First-principles data

formula  symmetry  system  method  remark  result
Hg2SiS4  I-42m  (101) surface, 15.1 Å film  HSEsol  -  calculated E_gap 2.36 eV
Mg₃Zn₄O₇  C2  substitutional N impurity at the O site (site 3 of 4), 1/14 substitution  PBEsol  -  ΔE_sub 5.23 eV
Rh₆NiAl₅  Cmmm  -  HSE06  -  net magnetization 0.16 μB/atom
FePt₃Ni₄  Immm  (010)-oriented surface, 9.4 Å thick film  r2SCAN  -  net magnetization 0.99 μB/atom
Ru8GeSi7  P4/mmm  neutral Si vacancy (site 5 of 5), 32-atom cell, from the pure elements  revTPSS  doubtful: it includes the strain energy of another functional's geometry  E_form 2.10 eV
MnZnFe4O8  F-43m  -  MS0  -  spin polarization near EF 36.56 %; largest local spin magnetic moment μ_spin 4.508 μB
InGa₄PSb₄  R3m  (112̄0)-oriented surface, 6.4 Å thick film  r2SCAN  -  ⟨dNN⟩ 2.588 Å; slab thickness between the outermost nuclei 5.238 Å; minimum nearest-neighbour distance 2.369 Å
InGaGe₂Te₆  P312  -  rVV10  -  average DOS within approximately ±0.4 eV of the Fermi level 0.363 states/eV per atom; G_VRH 12.73 GPa; Hill-averaged Young's modulus 33.09 GPa; maximum phonon frequency at Γ (simulation cell) 255.5 cm^-1; formation energy referenced to the P3̄1m phases of InGeTe₃ and GaGeTe₃ 1.306 meV per atom; Poisson's ratio (Voigt–Reuss–Hill average) 0.299